CaCu5-type Cu5Y, r2SCAN-optimized geometry by PBEsol + Boltzmann transport with a constant mean free path (remark: not checked against measurements) -> transverse orbital magnetoresistance Δρ/ρ (averaged over three axes, with field times mean free path at 100 T nm) 3.0 %, transverse orbital magnetoresistance Δρ/ρ (averaged over three axes, with field times mean free path at 1000 T nm) 55 %, longitudinal orbital magnetoresistance Δρ/ρ (averaged over three axes, with field times mean free path at 100 T nm) 1.4 %, longitudinal orbital magnetoresistance Δρ/ρ (averaged over three axes, with field times mean free path at 1000 T nm) 20 %
initially bare bixbyite-type Y2O3(111) after O → 2 Cl exchange at 6.2 O sites per nm², reaction O(surface) + 2 HCl(g) → 2 Cl(surface) + H2O(g), in-plane supercell area: 1.94 nm2 by rev-vdW-DF2//r2SCAN+rVV10 (remark: not checked against measurements; a rebuilt layer, which a real surface needn't reach) -> mean reaction energy (from zero up to this coverage) -1.99 eV, mean reaction energy (from 4.6 per nm² up to this coverage) -0.68 eV
isolated neutral Mo–Tc atom pair, lowest-energy electronic solution found, classical scattering integral over the repulsive part of the pair potential, energy as ECM by scalar-relativistic PBE0 (remark: not checked against measurements) -> momentum-transfer cross section (at 100 eV) 4.33 Å², momentum-transfer cross section (at 300 eV) 2.95 Å², momentum-transfer cross section (at 1000 eV) 1.75 Å², momentum-transfer cross section (at 3000 eV) 0.929 Å²
amorphous multicomponent oxide with In, Ga and Zn cations in a mole ratio of 4:2:3, O atom (bonded to 2 In and 1 Zn; 3.22 Å from the defect) at an O vacancy (charge 0; the missing O was bonded to 1 In, 1 Ga and 1 Zn; nearest metals In at 1.4 Å, Zn at 1.9 Å, Zn at 2.7 Å, Ga at 3.1 Å and In at 3.4 Å) by HSE06 on r2SCAN geometries (remark: such values missed their lab check; a learned potential made the glass) -> quadrupole coupling C_Q of ¹⁷O -3.25 MHz
substitutional N on the O site in amorphous Ga-Zn-O (Ga:Zn = 2:1), charge -1, as a nitride ion, with N bonded to Ga at 1.86 Å, Ga at 1.90 Å, Zn at 2.03 Å, Zn at 2.05 Å by r²SCAN (remark: a learned potential made the glass) -> highest harmonic wavenumber of the defect's atoms, with the host held 736 cm-1, Bader charge of that N -1.58 e
H at an interstitial site in amorphous In-Ga-Zn oxide (In:Ga:Zn = 10:1:1 at. ratio), structure 1, 177 atoms per cell by HSE06 (relaxed in HSE06) + transition-state theory with r2SCAN prefactors (remark: a learned potential made the glass; the activation energy is too high, to judge by measurements) -> log10 of the defect's diffusivity in cm²/s (charge +1, at 100 °C) -23.6, log10 of the defect's diffusivity in cm²/s (charge +1, at 200 °C) -18.7, log10 of the defect's diffusivity in cm²/s (charge +1, at 300 °C) -15.5, log10 of the defect's diffusivity in cm²/s (charge +1, at 400 °C) -13.3
gas-phase dissociative ionization e⁻ + FeCp(SiH3)(CO)2 → Fe(SiH3)(CO)2⁺ + Cp + 2 e⁻ by ωB97M-V//ωB97X-D3(BJ) (remark: not checked against measurements; the double hybrid and the other functionals disagree; spin-contaminated) -> thermochemical threshold energy at 0 K 11.24 eV
CuAu-ordered AlGaAs2 (space group P-4m2, no. 115), Sb_Al, ordered alloy by r2SCAN with HSE06 band edges -> zero phonon line (electron capture at charge +2) 1.02 eV, relaxation energy (electron capture at charge +2) 0.20 eV, mean phonon energy (electron capture at charge +2) 27 meV, lower bound on the Huang Rhys factor (electron capture at charge +2) 7.2, classical barrier to nonradiative capture (electron capture at charge +2) 0.84 eV, emission width at 300 K (electron capture at charge +2) 0.25 eV